Calculated properties

- (110)-oriented monoclinic zirconium oxide surface, film thickness 3.6 Å: HISS E_vac − E_CBM 1.92 eV; vs measured: ZrO2 (phase not stated): electron affinity = 2.4 eV
- Sn3Se4 (C2/m), (110) surface, 7.6 Å film: DFT (LDA) E_vac − E_CBM 4.65 eV
- (100)-oriented tetragonal In2GaAlTe4 surface (I-42m), film thickness 4.1 Å: N12 E_vac − E_CBM 4.20 eV
- (11-20)-oriented trigonal RbLiGeF6 surface (P312), film thickness 7.8 Å: DFT (LDA) E_vac − E_CBM 4.48 eV
- (010)-oriented brookite titanium(IV) oxide surface (Pbca), film thickness 13.8 Å: SCAN E_vac − E_CBM 5.42 eV; vs measured: TiO2 (rutile, P42/mnm): electron affinity = 3.9 eV (approximate)
- AgBi2Se3Cl (P21/m), (010) surface, 10.2 Å film: DFT (LDA) E_vac − E_CBM 4.35 eV
- (010)-oriented monoclinic K2Li2HfSe4 surface (C2/m), film thickness 8.0 Å: N12-SX E_vac − E_CBM 2.14 eV
- (010)-oriented orthorhombic PbSnS2 surface (Pmmn), film thickness 11.7 Å: DFT-PBEsol E_vac − E_CBM 3.36 eV
- Sr2CeO4 (Pbam), (010) surface, 5.1 Å film: DFT-r2SCAN E_vac − E_CBM 1.72 eV
- (100)-oriented tetragonal InAl2NP2 surface (I-4m2), film thickness 7.5 Å: TASK E_vac − E_CBM 3.28 eV
- IrAsTe, (010) slab, ca. 12 Å thick, outermost tellurium exchanged for sulfur: DFT-r2SCAN E_vac − E_CBM 4.65 eV
- BaMgH4 (Cmcm), (110) surface, 3.9 Å film: DFT-PBEsol E_vac − E_CBM 1.89 eV